DFT results

rhombohedral Ag3VSSe3 (No. 160)
functional: PET-OMat-S+D3(BJ) (machine-learned potential)
C44: 12.09 GPa
Poisson's ratio (Voigt–Reuss–Hill average): 0.354
speed of sound (longitudinal, polycrystalline): 2.614 km/s
polycrystalline shear wave velocity: 1.242 km/s
ΘD (elastic): 138.9 K

cubic HfIrCuIn (No. 216)
functional: optPBE-vdW
C44: 68.34 GPa
Poisson's ratio (Voigt–Reuss–Hill average): 0.388
speed of sound (longitudinal, polycrystalline): 3.936 km/s
polycrystalline shear wave velocity: 1.684 km/s
ΘD (elastic): 219.5 K

trigonal CsRbZnFeH6 (No. 156)
functional: PET-OMat-S (machine-learned potential)
C44: 5.68 GPa
Poisson's ratio (Voigt–Reuss–Hill average): 0.255
speed of sound (longitudinal, polycrystalline): 3.451 km/s
polycrystalline shear wave velocity: 1.979 km/s
ΘD (elastic): 263.1 K

Ba3Lu2O6 (I4/mmm)
functional: MACE-MPA-0 (machine-learned potential)
C44: 32.71 GPa
Poisson's ratio (Voigt–Reuss–Hill average): 0.339

rhombohedral Mg2Ni3As (No. 166)
functional: PET-OMat-S (machine-learned potential)
C44: 52.53 GPa
Poisson's ratio (Voigt–Reuss–Hill average): 0.281
speed of sound (longitudinal, polycrystalline): 5.704 km/s
polycrystalline shear wave velocity: 3.148 km/s
ΘD (elastic): 435.6 K

trigonal ordered LiVSe0.5Te1.5 (No. 156), P = 4 GPa
functional: CHGNet 0.3.0 (machine-learned potential)
C44: 26.11 GPa
Poisson's ratio (Voigt–Reuss–Hill average): 0.305
speed of sound (longitudinal, polycrystalline): 3.132 km/s
polycrystalline shear wave velocity: 1.659 km/s
ΘD (elastic): 204.4 K

tetragonal WNi4Ag3 (No. 139)
functional: PET-OMat-S (machine-learned potential)
C44: 80.73 GPa
Poisson's ratio (Voigt–Reuss–Hill average): 0.349
speed of sound (longitudinal, polycrystalline): 4.474 km/s
polycrystalline shear wave velocity: 2.156 km/s
ΘD (elastic): 300.2 K

tetragonal RePt6Zn (No. 123)
functional: SevenNet-0 (machine-learned potential)
C44: 58.90 GPa
Poisson's ratio (Voigt–Reuss–Hill average): 0.412
speed of sound (longitudinal, polycrystalline): 4.025 km/s
polycrystalline shear wave velocity: 1.558 km/s
ΘD (elastic): 211.9 K

tetragonal Cs2TeCl4Br2 (No. 139)
functional: PET-OMAD-S (machine-learned potential)
C44: 6.69 GPa
Poisson's ratio (Voigt–Reuss–Hill average): 0.258
speed of sound (longitudinal, polycrystalline): 2.139 km/s
polycrystalline shear wave velocity: 1.221 km/s
ΘD (elastic): 125.9 K

rhombohedral SnSbAs2 (No. 160)
functional: r2SCAN+rVV10
C44: -10.07 GPa

cubic LiZrRhGe (No. 216)
functional: vdW-DF-C09
C44: 102.5 GPa
Poisson's ratio (Voigt–Reuss–Hill average): 0.292
speed of sound (longitudinal, polycrystalline): 5.619 km/s
polycrystalline shear wave velocity: 3.048 km/s
ΘD (elastic): 410.7 K

tetragonal FeRhCu (No. 129)
functional: MACE-MPA-0 (machine-learned potential)
C44: 91.41 GPa
Poisson's ratio (Voigt–Reuss–Hill average): 0.316
speed of sound (longitudinal, polycrystalline): 4.962 km/s
polycrystalline shear wave velocity: 2.574 km/s
ΘD (elastic): 364.9 K